When RuAl [Pm3̄m] (uniaxial tension along [111] superimposed on a constant hydrostatic pressure of 4 GPa, other stress components relaxed, stress and strain relative to the hydrostatic state) is calculated with r2SCAN (remark: run without spin, though a magnetic state lies lower at the highest stress), the distance between the Ru-Al neighbours that the load stretches most (at 12.5% tensile strain) is 2.888 Å.